[r2SCAN] IrO2 (space group P42/mnm, No. 136), T/K = 300 (remark: metallic, and in good metals electrons carry most of the heat; the lattice part leaves out scattering by electrons, so may be too high): Wiedemann–Franz electronic thermal conductivity at 300 K = 85 W/mK, κL = 170 W/mK, isotopically pure κph = 180 W/mK, lattice thermal conductivity at a grain size of 100 nm = 58 W/mK, phonon thermal diffusivity Dph = 65 mm²/s, ρc_v = 2.69 MJ/(m³ K), heat-capacity-weighted anharmonic linewidth-to-frequency ratio in percent = 0.26
[r2SCAN] chalcopyrite MgGeP2: second-order elastic constant C11 = 113 GPa, second-order elastic constant C12 = 51.0 GPa, second-order elastic constant C13 = 58.6 GPa, second-order elastic constant C33 = 86.5 GPa, second-order elastic constant C44 = 50.7 GPa, second-order elastic constant C66 = 41.3 GPa
[r2SCAN] Y2Zr2O5Se2 (space group I4/mmm, No. 139): frequency of the strongest IR mode = 563 cm-1, infrared intensity IIR of the strongest IR-active phonon = 4068 km/mol, sum of IR intensities = 13799 km/mol, frequency of the highest polar LO mode = 940 cm-1
[r²SCAN and r²SCAN+rVV10] Sn2SiS4 (space group P21/c, No. 14): frequency of the highest polar LO mode = 561 cm-1